[rev-vdW-DF2] interstitial Ti inside the layer in free-standing monolayer 2H-WS2 (remark: the same atoms are lower as another defect; not checked against measurements): binding energy of the free neutral atom to the sheet (positive if bound) = 1.17 eV